First-principles data

According to r2SCAN + Boltzmann transport with a constant mean free path, Sr₂N (space group R3̄m) (geometry optimized at the r²SCAN level) (remark: this method missed its lab check; without dispersion, so weakly bound layers or chains may lie too far apart; so anisotropic that a polycrystal's value can lie far from the mean) has an ordinary weak-field Hall coefficient at 295 K (negative if electron-like) (field along a) of -3.21 ×10⁻¹⁰ m³/C, an ordinary weak-field Hall coefficient at 295 K (negative if electron-like) (field along c) of -5.42 ×10⁻¹⁰ m³/C and an ordinary weak-field Hall coefficient at 295 K (negative if electron-like) (averaged over directions) of -3.95 ×10⁻¹⁰ m³/C.
At the DFT (r2SCAN) level, an Ru atom inserted into amorphous Ti₄₇N₃₃O₂₀ (relaxation started from the biggest holes in the network, averaged over sites) (remark: a learned potential made the glass) shows a Bader charge of Ru (at the easiest hop's saddle) of -0.16 e, a Bader volume of Ru (at the easiest hop's saddle) of 18.3 Å³, a magnetic moment of Ru (at the easiest hop's saddle) of 0.0 μB and a distance from Ru to its nearest atom (at the easiest hop's saddle) of 2.06 Å.
According to PBEsol ΔSCF on r2SCAN+rVV10 geometries, a C atom (bonded to 2 C and O) of intact adsorbed acetylacetone (enol) on (1̄11)-oriented monoclinic ZrO₂ after surface hydroxylation (4.5 × 10¹⁴ OH/cm² in bridging sites) (adsorbate coverage of 0.75 per nm²) (remark: its lab check passed, but had no case like this; at best metastable, as a reacted form is lower; a bond of the surface opens) has a core-level C 1s binding energy (from the vacuum level of the adsorbate-free surface, calibrated to one measured line) of 291.56 eV.
According to harmonic transition-state theory on r2SCAN+rVV10//rev-vdW-DF2, CCF₂(ads) → CCF(ads) + F(ads) on the Ir(111) surface (remark: the same calculation in rev-vdW-DF2 missed its lab check on barriers) has a log10 of the forward rate constant in s⁻¹ (200 °C) of 3.7, a log10 of the forward rate constant in s⁻¹ (300 °C) of 5.3, a log10 of the forward rate constant in s⁻¹ (400 °C) of 6.5 and a log10 of the backward rate constant in s⁻¹ (300 °C, per site at unit coverages) of 10.6.
At the r2SCAN on r2SCAN+rVV10 geometries level, a surface Rh atom (bonded to 9 Rh, and to Cl of the adsorbate; level with the adsorbate-free surface's top heavy atom; one of 3 alike) beside the adsorbed product of the step TiCl4 → TiCl3* + Cl* on clean Rh(111) (adsorbate coverage of 1.01 per nm²) (remark: the product may have lower forms) shows a Bader charge of Rh (ground state) of 0.07 e, a Bader charge of Rh (with the core hole, counting its charge) of -0.05 e and a range of the initial-state Rh 3d5/2 shifts over the like atoms (highest less lowest) of 0.11 eV.
According to PBEsol on HSE06 geometries, the C-C pair (C_{O}–C_{O}) in alpha-quartz SiO₂ (space group P3₂21) (charge -1, spin 1/2, about C1 symmetry, nucleus: C with 1 C at 1.48 Å and 2 Si at 1.80 to 1.82 Å, part of the defect, 1.48 Å from the atom with the most spin) has an isotropic ¹³C hyperfine coupling a of 13.9 MHz, an axial ¹³C hyperfine coupling b (A∥ = a + 2b) of 30.6 MHz and a net spin on the atom (in its Voronoi cell) of 0.350 electrons.
At the DFT (PBEsol) level, P21/c-phase Hf₀.₅Zr₀.₅O₂ doped with germanium (6.25% of cations) and containing uncompensated oxygen vacancies (3.12% of oxygen sites) (cell and ions relaxed to zero stress, single Hf₁₅Zr₁₅Ge₂O₆₂ SQS cell) (remark: not checked against measurements) shows an energy relative to the polar Pca21 phase of -33.1 meV per formula unit.
At the PBE0-D3(BJ) on r2SCAN+rVV10 geometries level, the reaction Ti-O + H2O → Ti-OH + H-O of one molecule with one Ti-O bond in amorphous TiO2 (at one 1.88 Å bond picked for a low transition state, with the attacked Ti bonded to 5 O, and the leaving O to 3 Ti at angles of 101° and 127° to the bond) (remark: a learned potential made the glass) shows a calculated gap of the cell at Γ (before the molecule comes) of 4.96 eV and a calculated gap of the cell at Γ (with the molecule beside it, before it reacts) of 5.00 eV.
At the HSE06 on r2SCAN geometries level, an O atom (bonded to 1 In and 3 Zn at 1.96 to 2.11 Å) in In-Zn-O in the amorphous phase (In:Zn at. ratio 1:2) (defect-free, melt-quenched sample 1) (remark: such values missed their lab check; a learned potential made the glass) shows a quadrupole coupling C_Q of ¹⁷O of -1.90 MHz.
According to PBE0-D3(BJ), the gas-phase reaction Ba(acnac)2 → Ba(acnac) + acnac (acnac: 4-methylamino-3-penten-2-onato) (remark: not checked against measurements) has a bond dissociation enthalpy at 298 K of 407.7 kJ/mol and a reaction entropy at 298 K and 1 bar of 200 J/(mol K).
According to CCSD(T)//ωB97X-D3(BJ), the gas-phase dissociative ionization e⁻ + MoCl(CO) → MoCl⁺ + CO + 2 e⁻ (remark: not checked against measurements) has a thermochemical threshold energy at 0 K of 9.55 eV.
At the hybrid DFT (HSE06) level, N-doped amorphous Ga-Zn-O (one N_O, Ga:Zn = 2:1) (O site originally coordinated by two Ga at 1.84 and 1.88 Å and one Zn at 1.96 Å) (remark: a learned potential made the glass; not checked against measurements, and a related check on crystals missed; the RPA puts such levels lower in energy; one site in one model) shows a transition level below conduction band (+1/-1) of 1.64 eV.
At the ωB97M-V//ωB97X-D3(BJ) level, the gas-phase ligand-exchange reaction BCl₃ + SiH₂Cl₂ → BHCl₂ + SiHCl₃ (remark: not checked against measurements) shows a reaction enthalpy at 298 K of -21.3 kJ/mol, a Gibbs energy of reaction at 100 °C and 1 bar of -23.3 kJ/mol, a Gibbs energy of reaction at 200 °C and 1 bar of -23.8 kJ/mol, a Gibbs energy of reaction at 300 °C and 1 bar of -24.3 kJ/mol and a Gibbs energy of reaction at 400 °C and 1 bar of -24.8 kJ/mol.
According to DFT (r2SCAN), interstitial Cu at the antiphase boundary on (110) in InAs (space group F-43m) (after sliding sideways from the ideal structure, charge +1) has a Bader charge of Cu (on the lowest site in the fault) of 0.19 e, a distance from Cu to its nearest atom (on the lowest site in the fault) of 2.489 Å, a Bader charge of Cu (far from the fault) of 0.21 e and a distance from Cu to its nearest atom (far from the fault) of 2.495 Å.
According to r2SCAN+rVV10, a freestanding (011)-oriented HfO₂ thin film 8 cation layers thick, cut from the ferroelectric orthorhombic Pca2_1 phase (polar axis ∥ c, 3 O_ads (peroxide)/37 Å² on each face) (remark: the same calculation in HSE06 missed its lab check; the k-mesh can miss a band edge) has an ionisation energy (from the bulk band edge, polarization's positive face) of 7.85 eV and an ionisation energy (from the bulk band edge, polarization's negative face) of 9.09 eV.
At the r2SCAN+rVV10 level, a single tantalum adatom on the clean (001) face of tetragonal W₂N isostructural with β-Mo₂N (not reacted with the substrate) (remark: this method missed its lab check; rests on an intact structure that is metastable against reacting with the surface; the slab's magnetism may be an artefact; the surface is metastable, as it has a lower form) shows a binding energy against the free atom (positive if bound) of 6.72 eV.
According to LAK on r2SCAN geometries, an O atom (bonded to 4 Zn; 3.04 Å from the defect) at interstitial H (charge -1; as H on metal; nearest metals Zn at 1.7 Å, Zn at 1.9 Å, In at 2.5 Å, Zn at 2.6 Å and Zn at 2.7 Å) in amorphous In-Zn oxide (In:Zn = 1:5) (remark: such values missed their lab check; a learned potential made the glass; usually not the lowest form at this charge; the sign means little, as η is near 1) has a quadrupole coupling C_Q of ¹⁷O of 2.18 MHz.
According to RPBE on r2SCAN geometries, solute Co atoms in Ta₂C (space group P3̄m1) (chemical potentials bounded by the elemental phases or spontaneous vacancy formation, competing compounds not considered) (remark: the same calculation in r2SCAN missed its lab check) has an equilibrium activation energy of diffusion by Ta vacancies, from its most stable site (Ta-rich) of 7.34 eV and an equilibrium activation energy of diffusion by Ta vacancies, from its most stable site (C-rich) of 6.35 eV.
At the r2SCAN+rVV10 level, CF₂ on GaN(0001), top Ga atoms three-quarters NH₂-terminated and one-quarter NH₃-terminated (intact molecule, surface coverage 0.95 nm^-2) (remark: the slab has an unscreened polarization field; at best metastable, as a reacted form is lower in r2SCAN+rVV10) shows a shortest bond from adsorbate C to surface N of 1.52 Å, a shortest hydrogen bond (N-H···F, from the surface's H to the acceptor) of 1.84 Å and a largest change in C-F bond length on adsorption of 0.136 Å.
At the transition-state theory on rev-vdW-DF2//r2SCAN+rVV10 level, tetraisopropoxohafnium adsorbed on clean (100) surface of TiN (slab cell with a surface area of 1.78 nm²) (remark: not checked against measurements) shows a Arrhenius activation energy of molecular desorption (250 °C) of 3.35 eV, a log10 of the rate constant of molecular desorption in s⁻¹ (150 °C) of -16.4, a log10 of the rate constant of molecular desorption in s⁻¹ (250 °C) of -8.7, a log10 of the rate constant of molecular desorption in s⁻¹ (350 °C) of -3.6 and a log10 of the rate constant of molecular desorption in s⁻¹ (450 °C) of 0.1.
According to DFT (r2SCAN), Ru dissolved interstitially in a-Si:H with 10% H (q = 0, average of the lowest-energy sites of the cells) (remark: not checked against measurements; a learned potential made the glass; the glass settled further in some cells) has a solution energy (against bulk Ru) of -0.82 eV and a solution energy (against a free Ru atom) of -7.09 eV.
According to scalar-relativistic ωB97M-V, an isolated pair of neutral N and Na atoms (lowest electronic state found, relative to the separate atoms) (remark: not checked against measurements) has an interaction energy (0.7 Å apart) of 72.53 eV, an interaction energy (0.8 Å apart) of 44.73 eV, an interaction energy (0.9 Å apart) of 29.04 eV, an interaction energy (1 Å apart) of 19.61 eV, an interaction energy (1.1 Å apart) of 13.50 eV and an interaction energy (1.2 Å apart) of 9.328 eV.
According to hybrid DFT (HSE06), CH3 on N's site in free-standing monolayer h-BN (remark: the same atoms are lower as another defect; depends on the cell's size; not checked against measurements) has a formation energy when neutral (from graphite, H2 gas and N2 gas) of 3.42 eV.
At the detailed balance with unit sticking on RPBE//rev-vdW-DF2 level, AlCl3 adsorbed on W(110) (remark: the same calculation in rev-vdW-DF2 missed its lab check on binding energies; some starts fell apart, so it may be short-lived) shows a log10 of the desorption rate constant in s⁻¹ (200 °C) of 1.9, a log10 of the desorption rate constant in s⁻¹ (300 °C) of 4.3 and a log10 of the desorption rate constant in s⁻¹ (400 °C) of 6.0.